DFT results

HSE (33% exact exchange) predicts that a cubic GaN crystal with 10^15.7 magnesium atoms per cubic centimeter, grown at 800 °C and anion share 1 in a hydrogen ambient of 10^0 bar and subsequently heat-treated at 800 °C (remark: hydrogen from H2 or its compound with the anion, whichever gives it the lower chemical potential) has an acceptor level of 0.351 eV.
Our DFT code (r2SCAN) predicts that zinc-doped CuGaSe2 with a dopant concentration of 10^16.2 cm⁻³, grown at 580 °C with anion and copper shares of 1 and 1 respectively has an acceptor level of 0.0408 eV, a log10 of the compensating charge per cm³ of 18.41 and a supersaturation of -0.916 eV.
HSE06 defect energies with PBEsol corrections gives Cu2O, doped with 10^18.5 cm⁻³ Na, grown at 1000 °C with anion share 1 an acceptor level of 0.145 eV.
VASP (PBEsol with hybrid band edges) gives ZnO, doped with 10^18 cm⁻³ Li, grown at 1300 °C with anion share 0.9 and 10^0 bar of hydrogen, annealed at 750 °C (remark: hydrogen from H2 or its compound with the anion, whichever gives it the lower chemical potential) an acceptor level of 0.400 eV.
HSE (33% exact exchange) gives AlN, doped with 10^16.5 cm⁻³ Mg, grown at 1150 °C with anion share 0.8 and 10^−1 bar of hydrogen, annealed at 800 °C (remark: hydrogen from H2 or its compound with the anion, whichever gives it the lower chemical potential) an acceptor level of 0.908 eV.
HSE (33% exact exchange) with charged-cell correction predicts that GeO2, doped with 10^15 cm⁻³ Ga, grown at 800 °C with anion share 1 and 10^−0.3 bar of hydrogen, annealed at 430 °C (remark: hydrogen from H2 or its compound with the anion, whichever gives it the lower chemical potential) has an acceptor level of 0.682 eV.